DFT results

r²SCAN gives PtAg2 [P-3m1] a magnetization M of 0.00 μB/atom. r²SCAN predicts that EuPtSi [P213, No. 198] (remark: the magnetic order is undecided) has a magnetization M of 2.32 μB/atom. r²SCAN+rVV10 gives Cs2CuAuS2 [C2/m, No. 12] a magnetization M of 0.00 μB/atom. r²SCAN gives PbU2O7 [R-3m, No. 166] a magnetization M of 0.00 μB/atom. r²SCAN+rVV10 gives LiNpO4 [Cmmm, No. 65] a magnetization M of 0.00 μB/atom. r²SCAN predicts that Ca3AlP3 [Pnma, No. 62] has a magnetization M of 0.00 μB/atom. r²SCAN gives HfNb2B4 [Immm, No. 71] a magnetization M of 0.00 μB/atom. r²SCAN+rVV10 gives BaAuAs [Cmcm, No. 63] a magnetization M of 0.00 μB/atom. r²SCAN gives Cs2CaF4 [I4/mmm, No. 139] a magnetization M of 0.00 μB/atom. r²SCAN gives PbGeF6 [R-3, No. 148] a magnetization M of 0.00 μB/atom. r²SCAN gives TiCuH [P4/nmm, No. 129] a magnetization M of 0.00 μB/atom. r²SCAN predicts that Li7Al3O8 [P-1, No. 2] has a magnetization M of 0.00 μB/atom. r²SCAN gives W7Mo2Ge [P4/nmm] a magnetization M of 0.00 μB/atom. r²SCAN gives NiRhIr2 [I-4m2, No. 119] (remark: the magnetic order is undecided) a magnetization M of 0.30 μB/atom. r²SCAN+rVV10 predicts that Yb8Si11 [Imm2, No. 44] has a magnetization M of 0.00 μB/atom. r²SCAN predicts that MgNbN2 [C2/m, No. 12] has a magnetization M of 0.00 μB/atom. r²SCAN predicts that La2GaAlO6 [R-3] has a magnetization M of 0.00 μB/atom. r²SCAN+rVV10 gives TiO2-II a magnetization M of 0.00 μB/atom. r²SCAN predicts that Rh3Se8 [R-3, No. 148] has a magnetization M of 0.00 μB/atom. BEEF-vdW gives Pd6Ga2P [P-62m, No. 189] a magnetization M of 0.00 μB/atom. r²SCAN gives Ca6InAsO2 [Fm-3m, No. 225] a magnetization M of 0.00 μB/atom. GGA-PBE gives CaRh2As2 [I4/mmm, No. 139] a magnetization M of 0.00 μB/atom. r²SCAN predicts that Ir2ZnB [P63/mmc] has a magnetization M of 0.00 μB/atom. r²SCAN+rVV10 predicts that delafossite CuAlO2 [R-3m, No. 166] has a magnetization M of 0.00 μB/atom. BEEF-vdW gives Gd3O4I [R-3m, No. 166] (remark: the magnetic order is undecided) a magnetization M of 0.88 μB/atom. r²SCAN predicts that BaScSnSe [Cmcm, No. 63] has a magnetization M of 0.00 μB/atom. GGA-PBE gives Nb [Im-3m, No. 229] a magnetization M of 0.00 μB/atom. r²SCAN gives Co3AlO6 [R3] a magnetization M of 0.00 μB/atom. r²SCAN predicts that CsZr2Sn2Te2 [I4/mmm, No. 139] has a magnetization M of 0.00 μB/atom. r²SCAN gives ε-Ni3N a magnetization M of 0.00 μB/atom. GGA-PBE predicts that CrB-type ThIr has a magnetization M of 0.00 μB/atom. GGA-PBEsol predicts that AlAsO4 [Cmcm, No. 63] has a magnetization M of 0.00 μB/atom.